{"compound": "B2 CoAl", "space_group": "Pm-3m", "method": "AM05", "remark": "without LO-TO splitting", "highest-frequency Γ mode without LO–TO splitting [cm^-1]": 346}
{"compound": "tetragonal NiLaCa2Sr", "space_group": "#123", "system": "ε_biax = -1.5% in the (100) plane", "method": "DFT-r2SCAN", "remark": "without LO-TO splitting", "highest-frequency Γ mode without LO–TO splitting [cm^-1]": 198}
{"compound": "Rb4BeAs2", "space_group": "R-3m", "method": "GAM", "orientationally averaged effective hole mass (harmonic average) [mₑ]": 1.802}
{"compound": "trigonal Hf2N2S", "space_group": "#164", "method": "revM06", "calculated minimum direct energy gap [eV]": 4.582}
{"compound": "cubic CoMgSb", "space_group": "#216", "method": "DFT-PBEsol", "bulk modulus [GPa]": 99}
{"compound": "Mg4HgSe2Te3", "space_group": "Imm2", "system": "on the lattice of Mg4MnSe2Te3", "method": "DFT-r2SCAN", "wavenumber of the lowest-lying optical phonon at the Brillouin zone centre (negative if imaginary) [cm^-1]": 20.22}
{"compound": "orthorhombic ZnCuSb", "space_group": "#63", "system": "at the lattice parameters of CuZnBi", "method": "rVV10", "remark": "without LO-TO splitting", "highest-frequency Γ mode without LO–TO splitting [cm^-1]": 209}
{"compound": "trigonal W2TiCN2", "space_group": "#156", "method": "PET-OMat-S (machine-learned potential)", "remark": "without LO-TO splitting", "highest-frequency Γ mode without LO–TO splitting [cm^-1]": 704}
{"compound": "hexagonal GaPtSr", "space_group": "#187", "method": "DFT-PBEsol", "formation energy per atom [eV/atom]": -0.77}
{"compound": "tetragonal Al2Ta", "space_group": "#123", "method": "DFT-HSE06", "calculated E_gap [eV]": 0.00}
{"compound": "trigonal Mn3VGe2C2", "space_group": "#156", "method": "PET-OMat-S (machine-learned potential)", "wavenumber of the lowest-lying optical phonon at the Brillouin zone centre (negative if imaginary) [cm^-1]": 78.52}
{"compound": "CaZn3Te4", "space_group": "P-4m2", "method": "MS-B86bl", "orientationally averaged effective hole mass (harmonic average) [mₑ]": 0.681}
{"compound": "rock-salt InSe", "space_group": "Fm-3m", "system": "+3% uniaxial strain along [001]", "method": "rev-vdW-DF2", "N(E) within ~0.2 eV of E_F [states/eV per atom]": 0.449, "⟨v_F⟩ [10⁵ m/s]": 8.849, "strain energy E_s [meV per atom]": 2.290, "uniaxial stress (tension positive) [GPa]": 0.706}
{"compound": "tetragonal Fr2PI4Br", "space_group": "#107", "method": "DFT-r2SCAN", "atomic volume [Å3/atom]": 49.0}
{"compound": "monoclinic Sb2Se2ICl", "space_group": "#12", "method": "MACE-MPA-0+D3(BJ) (machine-learned potential)", "formation energy per atom [eV/atom]": -0.55}
{"compound": "Al3N2P", "space_group": "I-4m2", "method": "N12", "C33 [GPa]": 167.2, "C44 [GPa]": 97.24, "Hill-averaged Poisson ratio": 0.297, "Vickers hardness predicted by an empirical model [GPa]": 10.95, "aggregate compressional wave velocity V_P [km/s]": 9.073, "S-wave velocity of the polycrystalline material [km/s]": 4.871}